1. Tl4SiSe4 (C2/c): r2SCAN+rVV10 nearest neighbours (Si–Se) 2.28 Å, nearest neighbours (Tl–Se) 3.01 Å
2. calcium iridium zinc germanide Ca₂IrZn₃Ge₄ (P4̄m2): r2SCAN nearest neighbours (Zn–Ge) 2.45 Å, nearest neighbours (Ir–Ge) 2.52 Å, nearest neighbours (Ca–Ge) 3.19 Å
3. LaTaN3 (Cm): r2SCAN nearest neighbours (N–N) 1.47 Å, nearest neighbours (Ta–N) 1.86 Å, nearest neighbours (La–N) 2.41 Å
4. Ca2Pd2Ga3 (C2/m): r2SCAN nearest neighbours (Pd–Ga) 2.54 Å, nearest neighbours (Ca–Pd) 2.91 Å
5. CaCe2PdPt2Pb3 (Amm2): r2SCAN nearest neighbours (Pd–Pb) 2.86 Å, nearest neighbours (Pt–Pb) 2.93 Å, nearest neighbours (Ce–Pt) 3.06 Å, nearest neighbours (Ca–Pt) 3.20 Å
6. cadmium sulfide CdS (Pm3̄n): r2SCAN+rVV10 nearest neighbours (Cd–S) 2.55 Å
7. intermetallic Ba₆Pt₂In (C2/m): r2SCAN nearest neighbours (Pt–Pt) 2.95 Å, nearest neighbours (Ba–Pt) 3.12 Å, nearest neighbours (Pt–In) 3.15 Å, nearest neighbours (Ba–In) 3.52 Å
8. barium yttrium plutonium oxide Ba₄YPu₃O₁₂ (Im3̄m): r2SCAN nearest neighbours (Pu–O) 2.13 Å, nearest neighbours (Y–O) 2.23 Å, nearest neighbours (Ba–O) 3.09 Å
9. intermetallic YAu₇Ga₅ (Imm2): r2SCAN nearest neighbours (Au–Ga) 2.64 Å, nearest neighbours (Y–Au) 2.88 Å
10. niobium tungsten selenide Nb₃WSe₈ (Cm): r2SCAN+rVV10 nearest neighbours (W–Se) 2.53 Å, nearest neighbours (Nb–Se) 2.58 Å
11. potassium palladium carbide K₂PdC₂ (P3̄m1): r2SCAN nearest neighbours (C–C) 1.26 Å, nearest neighbours (Pd–C) 2.00 Å, nearest neighbours (K–C) 3.00 Å
12. Pt2ZrIn (P63/mmc): r2SCAN nearest neighbours (Pt–In) 2.70 Å, nearest neighbours (Pt–Zr) 2.93 Å